Computed values

Formula, Symmetry, System, Method, Remark, Result
Au4CuGa, Cmmm, "(100) surface, d_slab = 8.3 Å", HSE06, doubtful: it includes the strain energy of another functional's geometry, surface energy 0.93 J/m2
Rb4AuBr3, Cmmm, "O_i⁰ center, 32-atom cell, chemical potentials of the pure elements", PBEsol, -, defect formation energy -1.21 eV
Ta3Mo5, P4/mmm, "V_Mo⁰ center (next to 2 Mo and 6 Ta), 32-atom simulation cell, Ta-rich chemical potentials", r²SCAN, -, defect formation energy 3.46 eV
Ti2TaAl9, P-1, "Cd_Al center (site 3 of 4), 1 out of 18", PBEsol, -, substitution energy 1.26 eV